When LiNbO3 in C2/c is calculated with r2SCAN, the strongest infrared line is 310 cm-1, the strongest infrared line's intensity is 668 km/mol, the total infrared intensity is 5615 km/mol and the highest polar longitudinal frequency is 826 cm-1.

When free carriers (electrons) in S9 Sb8 Se3 in P-1 is calculated with HSE06, the Seebeck coefficient at 300 K (doping 1e+18 per cm³) is -518 μV/K, the Seebeck coefficient at 300 K (doping 1e+19 per cm³) is -322 μV/K, the Seebeck coefficient at 300 K (doping 1e+20 per cm³) is -140 μV/K and the Seebeck coefficient at 300 K (doping 1e+21 per cm³) is -16 μV/K.

When PdAuTeO6 in C2/c (at 600 K) is calculated with r2SCAN, the lattice thermal conductivity (a) is 6.1 W/(m K), the lattice thermal conductivity (b) is 6.5 W/(m K) and the lattice thermal conductivity (c) is 2.7 W/(m K).

When Ba1 Mn2 O14 Si4 Sr2 in C2 is calculated with r2SCAN+U (remark: without LO-TO splitting), the top optical phonon is 1031 cm⁻¹.